Computed values

Within a collision-limit estimate on PBE0-D3(BJ), the gas-phase reaction Sn(EtCp)2 → Sn(EtCp) + EtCp (remark: not checked against measurements) is found to have an upper limit of log10 k∞ (k∞ in s⁻¹) at 200 °C of -7.8, an upper limit of log10 k∞ (k∞ in s⁻¹) at 300 °C of -2.9 and an upper limit of log10 k∞ (k∞ in s⁻¹) at 400 °C of 0.7.
Within DLPNO-CCSD(T)/CBS//B3LYP-D4 plus ωB97M-V/SMD solvation, the aqueous cleavage of the Si-C bond of Si(OH)3-CH2Cl (a cluster model of a low-k film, as made or after a plasma) by HF2⁻ (extra explicit waters: 3, etchant: 1 M, mechanism: associative) (remark: this method missed its lab check; the change with temperature is unreliable) is found to have a log10 of the per-bond transition state theory rate in s⁻¹ at 80 °C in 1 M etchant of -8.0.
Within r2SCAN+rVV10, clean p(2×2) Ge(100) with tilted (buckled) surface dimers and adsorbed WCl5 (coverage 0.78 × 10¹⁴ cm⁻², molecular state) (remark: the gap nearly closes, so it's sensitive to the cell and method) is found to have a deformation energy of the substrate of 0.65 eV, an adsorbate contribution to the deformation energy of 1.86 eV, a ΔE_int of the deformed adsorbate and slab of -4.74 eV, a nonlocal correlation contribution to the adsorption energy (dispersion) of -0.49 eV, a zero-point vibrational energy difference upon adsorption of 0.01 eV and a highest harmonic wavenumber of the adsorbate of 380 1/cm.
Within DD-r2SCAN, As on Hf's site in monoclinic HfO2 (space group P21/c) (in its lowest form at each charge) (remark: not checked against measurements) is found to have a trace of the relaxation volume tensor for q = +1, EF at the VBM of -4.4 Å³, a charge-state +1 relaxation volume, Fermi level pinned to the conduction band edge of -3.1 Å³, a change in formation energy per unit tensile biaxial strain in the (001) plane for charge state +1 with the Fermi level at the valence band maximum of 262 meV/% and a slope of defect formation energy vs. tensile strain, uniaxial stress along [100], charge +1, Fermi level at the valence band edge of 73 meV/%.